Simulation summary

At the PBE0-D3(BJ)/SMD//B3LYP-D4 with 12 explicit outer waters level, [Pd(CH3N5)(OH)(H2O)2]⁺(aq) = [Pd(CH2N5)(OH)(H2O)2](aq) + H⁺(aq) (ligand, in any protonation state: 5-aminotetrazolate) (remark: the same calculation in ωB97M-V/SMD missed its lab check; the method's mean absolute error on like measurements is 2.2 log units) shows an acid dissociation constant (pKa) at 25 °C of 4.0.
At the optB88-vdW on rev-vdW-DF2 geometries level, an ordered monolayer of the aminosilane C12H29NSi (O-H* + R-SiMe2(NMe2) → O-SiMe2R* + HNMe2, R = octyl) on hydroxylated α-Al2O3(1-102) (terminal OH: 4.1 per nm², bridging OH: 4.1 per nm²) (2.74 molecules per nm², 2 per cell) (remark: not checked against measurements) shows a SAM formation energy per molecule vs the unfunctionalized surface and gas-phase precursor (negative if exothermic) of -1.62 eV.
According to optB88-vdW//rev-vdW-DF2, Cu(acac)2 adsorbed on Al/Cu-terminated η2-CuAl(001) (axes b < c < a) (acac: acetylacetonate) (remark: the same calculation in rev-vdW-DF2 missed its lab check on binding energies) has a harmonic ΔG_ads at 200 °C, 10 Pa of -3.29 eV, a harmonic ΔG_ads at 300 °C, 10 Pa of -3.00 eV and a harmonic ΔG_ads at 400 °C, 10 Pa of -2.71 eV.
At the r²SCAN+rVV10//rev-vdW-DF2 level, EtCp-covered Rh(100) (1.16 nm² cell) (remark: not checked against measurements) shows an average formation energy per adsorbed species at 0.9 per square nanometre, relative to CH4 and H2 in the gas phase of 4.70 eV, an average formation energy per adsorbed species at 1.7 per square nanometre, relative to CH4 and H2 in the gas phase of 4.74 eV, an average formation energy per adsorbed species at 2.6 per square nanometre, relative to CH4 and H2 in the gas phase of 4.96 eV and an average formation energy per adsorbed species at 3.4 per square nanometre, relative to CH4 and H2 in the gas phase of 5.38 eV.
At the LAK on r²SCAN geometries level, a Zn atom (bonded to 4 O; 2.45 Å from the defect) at an O vacancy with one H 4.3 Å away (charge +1; as H on metal; the missing O was bonded to 3 Ga and 1 Zn; the metals nearest to the vacant site are Ga at 2.1 Å, Zn at 2.2 Å, Ga at 2.4 Å, Ga at 2.5 Å and Ga at 3.1 Å) in amorphous InGaZnO4 of low density (5.53 g/cm³) (remark: such values missed their lab check; a learned potential made the glass; the structure isn't a minimum in HSE06) shows a C_Q(⁶⁷Zn) of 20.8 MHz.
According to HSE06 on r²SCAN geometries, an O atom (bonded to 3 In and 1 Zn; 3.55 Å from the defect) at an O vacancy (charge 0; the missing O was bonded to 1 In, 1 Ga and 2 Zn; nearest metals Zn at 1.8 Å, In at 1.9 Å, Zn at 1.9 Å, Ga at 2.5 Å and Zn at 3.4 Å) in amorphous In-Ga-Zn oxide (In:Ga:Zn = 1:1:2) (remark: such values missed their lab check; a learned potential made the glass; the sign means little, as η is near 1) has a ¹⁷O NMR quadrupolar coupling parameter C_Q of -1.42 MHz.
According to HSE06 ΔSCF on r²SCAN geometries, a metal with a share of the trapped electrons at interstitial H (charge -1; with two electrons trapped on metals) in amorphous In-Ga oxide (In:Ga = 1:5) (remark: not checked against measurements; a learned potential made the glass; some sites may ionize in a larger cell; most sites include a lasting rearrangement of the glass; most sites are probably less stable than at charge +1) has a dispersion (1 s.d.) of indium 3d core-level shifts among the 23 such sites occupied by indium of 0.20 eV.
At the r²SCAN with semicore states level, an O atom (bonded to 4 In at 2.09 to 2.39 Å) in amorphous In2O3 (defect-free, quenched sample 5) (remark: such values missed their lab check; a learned potential made the glass) shows a ¹⁷O NMR quadrupolar coupling parameter C_Q of 3.70 MHz.
At the RPBE//rev-vdW-DF2 level, the reaction AlBr2I* → AlBr2* + I* on Al-terminated D023-ZrAl3(110) (remark: this method puts whole depositions too far uphill) shows a reaction energy E_rxn, non-interacting separate adsorbates of -0.26 eV.
According to r²SCAN + Kubo-Greenwood on PBEsol geometries, randomly placed Mg atoms on Al sites in NiAl in Pm-3m (25.0 per 100 lattice sites, or 50% of the Al sites, atoms at rest, averaged over directions) has a residual electrical resistivity of 9.8 micro-ohm cm and a ratio of residual resistivity ρ_0 to defect content of 0.39 μΩ cm per % of sites.
According to TASK on r²SCAN geometries, AlAs (F-43m) with 6.25% of the Al atoms replaced by C (1.4×10²¹ cm⁻³) (periodic array of neutral dopants, at the undoped r2SCAN lattice, no spin-orbit coupling) (remark: not checked against measurements) has a calculated average minority-spin in-gap impurity band energy relative to the VBM of 1.78 eV, a calculated bottom of the in-gap minority-spin impurity band, measured from the valence band maximum of 1.52 eV, a calculated upper edge of the minority-spin impurity band in the gap, measured from the valence band maximum of 1.88 eV, an occupancy of the minority-spin in-gap impurity band of 4 %, a C site-projected character of the minority-spin impurity band (IB) within the bandgap of 25 % and a contribution from the neighbours of C to the impurity band in the band gap (minority spin) of 44 %.
According to RPBE//r²SCAN+rVV10, the reaction Hf(CH3COO)4* → Hf vacancy + Hf(CH3COO)4(g) at a top Hf atom (originally bonded to 4 O and 3 Cl) on chlorinated monoclinic HfO2(-111), with 9.2 Cl per nm² (1.31 nm² cell) (remark: not checked against measurements; includes the strain of a crowded layer; may include a rearrangement of the surface) has an energy cost of releasing the etch product from the surface into the gas phase of -0.42 eV.